Computed values

GGA-PBE run on MnRuPt2Ni4 (space group Pmm2) finished: magnetic moment = 1.0 μB per atom
r²SCAN run on Co1 Fe1 (space group Cmmm, #65), -3% biaxial strain parallel to (001) finished: magnetic moment = 2.3 μB per atom; vs observed: unstrained Co1 Fe1 (CuZn type, Pm-3m): saturation moment per atom = 2.35 μB (0 K, ordered state)
GGA-PBE run on Nb1 S4 V1 (space group Cmmm, #65) finished: magnetic moment = 0.2 μB per atom
GGA-PBE run on Al1 La2 O6 Ru1 (space group R-3, #148), uniaxial strain ε = -1.5% along [0001] finished: magnetic moment = 0.1 μB per atom
GGA-PBEsol run on Bi1 Ni1 (space group P6_3/mmc, #194), in the BiPd lattice finished: magnetic moment = 0.0 μB per atom
PBE+D3(BJ) run on VSn2Se6 (space group P-3m1), +2.25% shear strain between [11-20] and [0001] finished: magnetic moment = 0.1 μB per atom
GGA-PBE run on ordered FeSn0.5Si0.5 (space group P-6m2, #187), in the Fe2SnGe lattice finished: magnetic moment = 0.7 μB per atom
GGA-PBE run on Eu1 Ge2 Pd2 (space group P4/nmm, #129) finished: magnetic moment = 1.4 μB per atom